Simulation summary

The 20 O atoms (those within 4 Å of the defect) at an O vacancy holding one H (charge -1; as H on metal; the missing O was bonded to 2 In and 1 Zn; nearest metals Zn at 1.4 Å, Ga at 1.5 Å, In at 2.4 Å, Zn at 2.9 Å and Zn at 3.5 Å) in a-InGaZnO4 cooled at a rate of 3 × 10¹² K/s was studied in r2SCAN meta-GGA (remark: not checked against measurements; a learned potential made the glass; metals trap two of the electrons, and in HSE06 such forms are almost never as stable as charge +1; without the cell's charged background, about 0.2 eV higher per unit of positive charge), where its initial-state contribution to the mean oxygen 1s binding-energy shift from the same atoms in the absence of the defect equals -0.04 eV.

Within r2SCAN meta-GGA, the 9 non-hydroxyl O atoms (those within 4 Å of the defect) at interstitial H (charge -1; as a hydroxyl; nearest metals Ga at 2.5 Å, Ga at 2.6 Å, In at 2.7 Å, In at 2.7 Å and In at 2.8 Å) in a-InGaZnO (In:Ga:Zn = 2:1:1) (remark: not checked against measurements; a learned potential made the glass; metals trap two of the electrons, and in HSE06 such forms are almost never as stable as charge +1; includes a lasting rearrangement of the glass; without the cell's charged background, about 0.2 eV higher per unit of positive charge) is found to have an initial-state contribution to the mean oxygen 1s binding-energy shift from the same atoms in the absence of the defect of 0.01 eV.

The 13 O atoms (those within 4 Å of the defect) at an O vacancy (charge +2; the missing O was bonded to 3 In and 1 Ga; nearest metals Ga at 1.9 Å, In at 2.3 Å, In at 2.5 Å, In at 2.5 Å and In at 3.4 Å) in amorphous In-Ga-O with In:Ga = 3:1 was studied in r2SCAN meta-GGA (remark: not checked against measurements; a learned potential made the glass; includes a lasting rearrangement of the glass; without the cell's charged background, about 0.2 eV higher per unit of positive charge), where its initial-state contribution to the mean oxygen 1s binding-energy shift from the same atoms in the absence of the defect equals 0.08 eV.

The 13 O atoms (those within 4 Å of the defect) at an O vacancy (charge +2; the missing O was bonded to 3 Ga; nearest metals Ga at 2.4 Å, Ga at 2.5 Å, Ga at 2.6 Å, Ga at 3.5 Å and Ga at 3.5 Å) in amorphous Ga2O3 was studied in r2SCAN meta-GGA (remark: not checked against measurements; a learned potential made the glass; includes a lasting rearrangement of the glass; without the cell's charged background, about 0.2 eV higher per unit of positive charge), where its initial-state contribution to the mean oxygen 1s binding-energy shift from the same atoms in the absence of the defect equals 0.13 eV.

The 13 non-hydroxyl O atoms (those within 4 Å of the defect) at interstitial H (charge +1; as a hydroxyl; nearest metals Ga at 2.4 Å, Zn at 2.6 Å, In at 2.7 Å, Ga at 2.8 Å and In at 2.9 Å) in a-InGaZnO (In:Ga:Zn = 2:2:1) was studied in r2SCAN meta-GGA (remark: not checked against measurements; a learned potential made the glass; without the cell's charged background, about 0.2 eV higher per unit of positive charge), where its initial-state contribution to the mean oxygen 1s binding-energy shift from the same atoms in the absence of the defect equals 0.06 eV.

The model's 25 O atoms bonded to two Si in the amorphous SiO2 on the channel's upper face in a stack of Al-doped HfO2/SiO2 on Si(001) was studied in PBEsol on HSE06 geometries (remark: atoms' shifts narrowly missed their lab check; one small model of the interface), where its average initial-state O 1s XPS shift from the mean binding energy inside the amorphous SiO2 on the top side of the channel equals 0.07 eV, its min. ΔE_B(O 1s) (initial state, relative to mean E_B inside amorphous SiO2 on the channel top surface) equals -0.34 eV and its maximum initial-state O 1s core-level shift relative to the mean line inside the amorphous SiO2 on the upper face of the channel equals 0.73 eV.

The 10 non-hydroxyl O atoms (those within 4 Å of the defect) at interstitial H (charge -1; as a hydroxyl; nearest metals Zn at 2.4 Å, Zn at 2.5 Å, Zn at 2.5 Å, Zn at 2.6 Å and Zn at 2.7 Å) in amorphous In-Zn-O with In:Zn = 1:5 was studied in r2SCAN meta-GGA (remark: not checked against measurements; a learned potential made the glass; metals trap two of the electrons, and in HSE06 such forms are almost never as stable as charge +1; includes a lasting rearrangement of the glass; without the cell's charged background, about 0.2 eV higher per unit of positive charge), where its initial-state contribution to the mean oxygen 1s binding-energy shift from the same atoms in the absence of the defect equals 0.04 eV.